DFT results

| crystal | space group | case | theory | result |
|---|---|---|---|---|
| ZnPt2AuO6 | Cmmm, #65 | (010) slab, terminated by half a layer of ZnAu over 2 O | r2SCAN | tensile surface stress τ averaged over in-plane directions 1.7 N/m |
| BiInO3 | Pna21 | (100) surface, ending in O over O and Bi, from the bulk band edges | r2SCAN | E_vac − E_VBM 6.39 eV |